{"compound": "Pb2SSe", "space_group": "Pmmn", "method": "DFT (PBEsol)", "frequency of the lowest Γ-point optical mode (negative values denote imaginary frequencies) [cm-1]": 36.98}
{"compound": "beta-tin Si", "space_group": "I41/amd", "system": "+4.5% uniaxial strain along [110], other dimensions held", "method": "DFT (PBEsol)", "frequency of the lowest Γ-point optical mode (negative values denote imaginary frequencies) [cm-1]": 119.4}
{"compound": "Ge3Si", "space_group": "P3m1", "system": "+1.2% biaxial strain in the (0001) plane", "method": "GFN1-xTB (tight binding)", "frequency of the lowest Γ-point optical mode (negative values denote imaginary frequencies) [cm-1]": 45.86}
{"compound": "ZrSi₂GeO₈", "space_group": "P-1, #2", "method": "rigid-ion Morse (force field)", "frequency of the lowest Γ-point optical mode (negative values denote imaginary frequencies) [cm-1]": -156.9}
{"compound": "Os₂B₃C", "space_group": "Pmn2₁, #31", "method": "PET-OMat-S (machine-learned potential)", "frequency of the lowest Γ-point optical mode (negative values denote imaginary frequencies) [cm-1]": -95.64}
{"compound": "Ga₄P₃Sb", "space_group": "Amm2, #38", "method": "DFT-LDA", "frequency of the lowest Γ-point optical mode (negative values denote imaginary frequencies) [cm-1]": 40.00}
{"compound": "Ba₂LaTaO₆", "space_group": "Pmm2, #25", "system": "at 8 GPa", "method": "DFT (PBEsol)", "frequency of the lowest Γ-point optical mode (negative values denote imaginary frequencies) [cm-1]": -34.78, "mean electronic dielectric constant ε∞": 4.589, "directionally averaged long-wavelength refractive index": 2.142}
{"compound": "WC-type vanadium(IV) carbide", "system": "biaxial ε∥ = +2%, (0001) plane", "method": "DFT (PBEsol)", "frequency of the lowest Γ-point optical mode (negative values denote imaginary frequencies) [cm-1]": 498.8}
{"compound": "alpha-molybdenum diboride", "method": "PET-OMAD-S (machine-learned potential)", "frequency of the lowest Γ-point optical mode (negative values denote imaginary frequencies) [cm-1]": 303.7}
{"compound": "CuAu-ordered InGaP2", "space_group": "P-4m2", "method": "GFN1-xTB (tight binding)", "frequency of the lowest Γ-point optical mode (negative values denote imaginary frequencies) [cm-1]": 69.23}
{"compound": "InBiS₂", "space_group": "P-6m2, #187", "method": "PET-MAD-S 1.6 (machine-learned potential)", "frequency of the lowest Γ-point optical mode (negative values denote imaginary frequencies) [cm-1]": -59.74}
{"compound": "indium trichloride (InCl₃)", "system": "two-dimensional structure", "method": "PET-MAD-S 1.6 (machine-learned potential)", "frequency of the lowest Γ-point optical mode (negative values denote imaginary frequencies) [cm-1]": 66.85}